DFT results

Within GGA-PBEsol, Al₆O (R-3m) is found to have a cell volume per atom of 21.5 Å3/atom.
A thin film exposing the (110) face of indium antimonide (t ≈ 11 Å, outermost Sb atoms replaced with P) was studied in r²SCAN, where its ionization potential (IP) equals 4.92 eV.
Li4C2S5O (P1) was studied in GGA-PBEsol (remark: doubtful), where its electron band mass equals 2.73 m_e.
HfPtS4 (P2/m) was studied in rev-vdW-DF2, where its electron band mass equals 0.43 m_e.
Within PET-OMat-S (machine-learned potential), the (100) surface of Li2BaGa2 (I4/mmm) (7.4 Å film) is found to have a surface energy σ of 0.53 J/m^2.
the ordered InP₀.₄As₀.₂Sb₀.₄ (11-20) surface (R3m) (8.7 Å thick film) was studied in r²SCAN, where its electron affinity equals 3.89 eV.
the ordered Ba₀.₅Sr₀.₅Zr₀.₅Ti₀.₅O₃ (100) surface (I-4) (11.4 Å thick film) was studied in GGA-PBEsol, where its electron affinity equals 3.19 eV.
Within PET-OMAD-S (machine-learned potential), the (100) surface of RbKS3 (Cmc21) (14.7 Å film) is found to have a surface energy σ of 0.25 J/m^2.